Simulation summary

| Compound | Symmetry | System | Method | Remark | Result |
|---|---|---|---|---|---|
| GaCuPt₄(100) | C2/m, No. 12 | 11.0 Å film | optPBE-vdW | doubtful: it includes the strain energy of another functional's geometry | surface formation energy 1.69 J/m^2 |
| AlGaIn₂N₂P₂ | Pm, No. 6 | - | PET-OMAD-S (machine-learned potential) | - | average volume per atom 17.7 A^3/atom |